W2RuCo2Si4 (P3m1) by r2SCAN meta-GGA => B0 216 GPa
trigonal YSr₂O₃ (P3̄m1), P3̄m1 ordering, 17% unlike pairs by SevenNet-l3i5 (machine-learned potential) => B0 90 GPa
LiYbO2 (R-3m) by DFT (PBEsol) => B0 100 GPa
orthorhombic Rh₃Ti₂ (Immm) by PET-MAD-S 1.6 (machine-learned potential) => B0 177 GPa